Computed values

V2Se3SH2 (space group Pm) / r2SCAN+D3(BJ) / atomic volume: 14.5 A^3/atom
In3P2As (space group Pmm2), Sb substituting for As, 1 in 4 / r2SCAN / substitutional energy: 0.57 eV
orthorhombic GaTaO4 (space group No. 33), (010) facet, 9.3 Å thick layer / r2SCAN / mean NN distance: 1.895 Å / distance between the top and bottom atomic planes of the slab: 9.102 Å / smallest interatomic separation: 1.811 Å
Zr5Pb3 (space group P63/mcm) / WC / near-Fermi-level density of states (DOS, window half-width ≈ 0.4 eV): 0.736 states/eV per atom